First-principles data

Crystal & Symmetry & System & Method & Result \\
\hline
Cr3WZr2 & R-3m & - & PET-OMat-S (machine-learned potential) & bulk modulus 172 GPa \\
InSbS & C2/m & isolated sheet, 1 layer & rVV10 & calculated smallest direct gap 1.594 eV \\
Ti3MnPd4 & P4/mmm & - & DFT (PBEsol) & lattice constant a 3.086 Å; lattice constant c 12.10 Å; density 8.996 g/cm³; mean distance to the nearest neighbour 2.605 Å; shortest distance between two atoms 2.601 Å \\
AgLiSO4(100) slab & I-4 & 10.1 Å film & WC & calculated band gap 2.86 eV \\